Crystal; Symmetry; System; Theory; Remark; Result
InGaZnO4 with an amorphous structure; -; Zn atom (bonded to 4 O at 1.94 to 2.02 Å), defect-free, quenched sample 5; r2SCAN; "such values missed their lab check; a learned potential made the glass; the sign means little, as η is near 1"; "QCC C_Q for Zn-67 -18.2 MHz; EFG tensor asymmetry 0.98"
AlN(0001), with three F for every four top Al atoms; -; etch step *AlF + HF(g) → *AlF-F + H (on 1 N) (HF splitting its H-F bond), at a site with one N that starts bonded to Al at 1.91, Al at 1.91, Al at 1.91 and Al at 1.91 Å, 1.00 nm² cell; r²SCAN+rVV10; the polar slab has an unscreened field; change in surface-normal dipole per cell with products adsorbed vs. the pre-reaction surface (outward positive) 0.06 e Å
amorphous HfO2 with 6.7 OH per 100 Å² of surface; -; "reaction [C5H9O2]* + Hf(NMe2)4 → NMe2* + [C5H9O2]Hf(NMe2)3* (Hf(NMe2)4 = tetrakis(dimethylamido)hafnium) at a full inhibitor layer of pivalic acid (bound by tBuCOOH + OH* → C5H9O2* + H2O; 3.3 per nm²), 1.19 nm² cell, gas at 10 Pa"; transition-state theory on r²SCAN+rVV10; "not checked against measurements; a higher saddle may lie on the way; an unconfirmed saddle; one patch of a glass that a learned potential made; with estimated vibrations"; "Arrhenius activation energy referenced to the adsorbed state at 250 °C 1.91 eV; base-10 logarithm of the Arrhenius A factor for reaction from the adsorbed precursor state in s⁻¹ at 250 °C 7.5; log10 of the forward rate constant from the adsorbed state (s⁻¹) at 250 °C -10.9; log10 of the one-way (forward) rate per site in s⁻¹ at 250 °C, with no reverse reaction -20.8"
PhEt adsorbed on Mo(110); -; PhEt: ethylbenzene; rev-vdW-DF2; this method missed its lab check on binding energies; "ΔG of adsorption at 200 °C and a pressure of 10 Pa, harmonic adsorbate model -1.34 eV; ΔG of adsorption at 300 °C and a pressure of 10 Pa, harmonic adsorbate model -1.05 eV; ΔG of adsorption at 400 °C and a pressure of 10 Pa, harmonic adsorbate model -0.77 eV"
α-quartz SiO2; -; Ag_{i}, charge 0, spin 1/2, about C2 symmetry, nucleus: Ag with 4 O at 2.36 to 2.58 Å and 1 Si at 2.46 Å, part of the defect and with the most spin; r²SCAN on HSE06 geometries; this charge is never the stable one; atomic spin population (Voronoi partitioning) 0.345 electrons
gas-phase ion-pair formation e⁻ + GaCl2(NEt2) → GaCl2⁻ + NEt2⁺ (rearranged) + e⁻; -; -; B2GP-PLYP-D3(BJ)//ωB97X-D3(BJ); not checked against measurements; 0 K thermochemical threshold energy 5.28 eV
amorphous Al2O3 surface with F at an areal density of 7.2 atoms/nm²; -; "surface Al atom (bonded to 4 O, and to F of the adsorbate; 3.0 Å below the adsorbate-free surface's top heavy atom) beside reacted HF (split into F (on Al) and H (on O)), coverage 0.90 per nm²"; PBEsol ΔSCF on r²SCAN+rVV10 geometries; "its lab check passed, but had no case like this; one small patch, and a learned potential made the glass; the surface is metastable, as it has a lower form; other products may be lower"; XPS chemical shift of Al 2p3/2 from the substrate component 0.67 eV
clean Ge(100)-p(2×2) with buckled dimers; -; "etch step (*Ge)2(*GeF)GeF → the surface without it + GeF2(g) (GeF2 leaving, with its neighbour's F; once the site has reacted with 1 F2), 1.28 nm² cell"; RPBE//r²SCAN+rVV10; "r2SCAN+rVV10 missed its lab check on desorption; for the first to leave a perfect terrace"; "reaction energy to the separated products 1.97 eV; reaction energy of the product desorption step 0.44 eV"
OsAl; Pm-3m; H trapped at a vacancy of Al, H next to 1 Os and 3 Al, one Os atom moved from its own site to a site of Al; r²SCAN+rVV10 on rescaled r²SCAN geometries; "not checked against measurements; the lone vacancy reconstructs, with one Os atom moved from its own site to a site of Al"; "Eb of interstitial H to the vacancy (no ZPE, Eb > 0 for attraction) 0.89 eV; zero-point-corrected vacancy binding energy E_bind of interstitial H (ZPE from r2SCAN, positive when binding is favorable) 0.94 eV"
TiSi2; No. 70; F_{i} diffusion, with a the shortest axis and c the longest, at the highest saddle for diffusion within the (010) plane, F next to 2 Ti and 2 Si, host Si displaced off the lattice sites; r2SCAN; -; "vibrational quantum of F for the lower of two modes orthogonal to the reaction coordinate (rigid host) 44 meV; higher vibrational energy ħω of F perpendicular to the migration path (host atoms fixed) 61 meV"
reaction Rh(chd)* → Rh* + chd* on Rh(111); -; chd: 1,3-cyclohexadiene; r²SCAN+rVV10//rev-vdW-DF2; "this method puts whole depositions too far uphill; the slab's lower magnetic state isn't used"; ΔrE for separately adsorbed species 0.04 eV
otherwise H-covered Si(001)-2×1; -; "reaction CH2CH(CH3)2* → H* + CH2C(CH3)2(g) (β-hydride elimination; the group's β H atom goes to the Si atom that bore the alkyl) at the two atoms of one dimer (Si-CH2CH(CH3)2 and Si-H), 2.36 nm² cell"; transition-state theory on HSE06-D3(BJ)//r²SCAN+rVV10 with a CCSD(T) cluster correction; not checked against measurements; "barrier-crossing rate constant at 400 °C expressed as log10(k/s⁻¹) -9.5; barrier-crossing rate constant at 600 °C expressed as log10(k/s⁻¹) -4.2; barrier-crossing rate constant at 800 °C expressed as log10(k/s⁻¹) -0.9; barrier-crossing rate constant at 1000 °C expressed as log10(k/s⁻¹) 1.4"
clean TiN(100); -; "reaction [C4H3S]* + Ru(tmm)(CO)3 → [C4H3S]Ru(tmm)(CO)2* + CO (Ru(tmm)(CO)3 = tricarbonyl(trimethylenemethane)ruthenium) at a full inhibitor layer of thiophene (bound by thiophene → C4H3S* + ½ H2; 3.9 per nm²), less one molecule per cell,, 1.78 nm² cell, gas at 10 Pa"; transition-state theory on optB88-vdW//r²SCAN+rVV10; "not checked against measurements; an unconfirmed saddle; other bonds change too; with estimated vibrations"; lg(k_rev/s⁻¹), T = 250 °C 5.0
bare Cu(111) surface; -; dicarbonyl(cyclopentadienyl)(ethyl)ruthenium adsorbed, 0.88 nm² cell; r²SCAN+rVV10; -; adsorption energy of the intact molecule, negative when bound -0.85 eV
clean GaN(10-10) surface; -; etch step CF4(g) → CF3 (on 1 Ga and 1 N) + F (on 1 Ga) (CF4 breaking its C-F bond), 0.99 nm² cell; RPBE//r²SCAN+rVV10; not checked against measurements; "pre-reaction adsorption energy (negative = favorable) 0.18 eV; energy change on forming the product from the separated reactants -1.78 eV"
isolated system of one neutral aluminum atom and one neutral chlorine atom; -; lowest electronic state found, head-on collision, by centre-of-mass energy; scalar-relativistic LDA; not checked against measurements; "minimum interatomic separation R_min in a collision at 1000 eV 0.4118 angstrom; minimum interatomic separation R_min in a collision at 3000 eV 0.2487 angstrom"